Computed values

compound & case & theory & remark & result \\
\hline
amorphous Ga$_2$O$_3$ & O atom (bonded to 4 Ga; 3.33 Å from the defect) at an O vacancy (charge 0; the missing O was bonded to 3 Ga; nearest metals Ga at 1.3 Å, Ga at 1.7 Å, Ga at 2.4 Å, Ga at 3.3 Å and Ga at 3.7 Å) & DFT (r2SCAN) & not checked against measurements; a learned potential made the glass; with the core hole its sign may differ & ΔE$_B$(O 1s, initial state) with respect to the pristine-film O average -0.33 eV; defect-induced initial-state shift in the O 1s binding energy of the same atom 0.10 eV \\
amorphous In-Ga-O with In:Ga = 1:5 & Ga atom (bonded to 4 O at 1.81 to 1.92 Å), pristine structure from quench run 1 & r²SCAN with semicore states & such values missed their lab check; a learned potential made the glass & C_Q (e²qQ/h) of ⁷¹Ga 26.0 MHz \\
the reaction CH3CO* → CH2CO* + H* on W(110) & - & harmonic transition-state theory on r²SCAN+rVV10//rev-vdW-DF2 & the same calculation in rev-vdW-DF2 missed its lab check on barriers & base-10 logarithm of the forward reaction rate constant in s⁻¹ at 200 °C 9.4; base-10 logarithm of the forward reaction rate constant in s⁻¹ at 300 °C 9.9; base-10 logarithm of the forward reaction rate constant in s⁻¹ at 400 °C 10.3; common logarithm of the rate constant of the back reaction in s⁻¹ per site, at 300 °C and unit coverages 6.7 \\
bare C54-TiSi2(001) & surface Ti atom (bonded to H and 8 Si, and to C of the adsorbate; 0.1 Å above the adsorbate-free surface's top heavy atom) beside intact adsorbed InMe3, coverage 0.64 per nm² & r²SCAN+rVV10 & the thin slab distorts; the surface is metastable, as it has a lower form; at best metastable, as a reacted form is lower & d(Ti–H) 2.14 angstrom; shortest Ti–Si bond length 2.63 angstrom; largest bond length d(Ti–Si) 2.99 angstrom; bond length between surface Ti and adsorbate C 2.29 angstrom \\
OH-terminated amorphous Al$_2$O$_3$ (7.2 OH nm⁻²) & reaction O-H* + MoCl5 → O-MoCl4* + HCl at a full inhibitor layer of iodoethane (bound by EtI + H* → C2H5* + HI; 4.5 per nm²), in-plane cell area 1.11 nm², pressure of the gas 10 Pa & transition-state theory on optB88-vdW//r²SCAN+rVV10 & not checked against measurements; from a constrained structure, not a true saddle; one patch of a glass that a learned potential made; the slab has a lower form; with estimated vibrations & E$_a$(from adsorbed state, 400 °C) in the Arrhenius rate law 1.60 eV; log10 of the forward rate constant from the adsorbed state (s⁻¹) at 400 °C 1.2; log10 of the reaction probability at 400 °C -8.3 \\
sinoite (disilicon dinitride oxide) & V$_\text{Si}$-O$_\text{N}$ associate, charge 0, spin 1/2, about C1 symmetry, nucleus: O with 2 Si at 1.63 Å, part of the defect, 3.92 Å from the atom with the most spin & PBEsol on HSE06 geometries & - & ¹⁷O hyperfine coupling (A$_{xx}$ + A$_{yy}$ + A$_{zz}$)/3 -0.16 MHz; electron–nuclear dipolar coupling constant T for ¹⁷O (A∥ = A$_{iso}$ + 2T) -0.14 MHz; quadrupolar coupling constant χ of oxygen-17 -4.65 MHz; integrated spin magnetization in the atom's Voronoi volume 0.000 electrons \\
interstitial Ga atom in organosilicate glass (SiCOH) with a single methyl group per Si & E$_F$ = (E$_{VBM}$ + E$_{CBM}$)/2 & DD-PBE0 on r²SCAN geometries & not checked against measurements; the glass is a bond-switching model & q of the most stable charge state 1 e \\
reaction Cu(vtms)* → Cu* + vtms* on Al-terminated θ-CuAl2(001) & vtms: vinyltrimethylsilane, SiC5H12 & optB88-vdW//rev-vdW-DF2 & the same calculation in rev-vdW-DF2 missed its lab check; the saddle has no imaginary mode on a rigid slab; the surface itself rearranges & forward barrier E$_a$,fwd, referenced to the adsorbed reactant 0.18 eV \\